SnAs₄Se₇ (P3̄m1, no. 164)
functional: r2SCAN+rVV10 shifted to the HSE06 gap
refractive index at 589 nm (across c): 5.86
refractive index at 589 nm (along c): 7.72